Computed values

Mn2CoPd (P4/mmm, #123)
functional: r2SCAN + SOC
m_L(Mn) with spins along the c direction: 0.012 μB
m_L(Pd) with spins along the c direction: 0.022 μB
orbital moment of Mn for a-axis magnetisation: 0.010 μB
orbital moment of Co for a-axis magnetisation: 0.045 μB
orbital moment of Pd for a-axis magnetisation: 0.028 μB

Li2OsBr6 (P-31m, #162)
functional: r2SCAN+rVV10
asymmetry parameter η of the Br EFG tensor: 0.21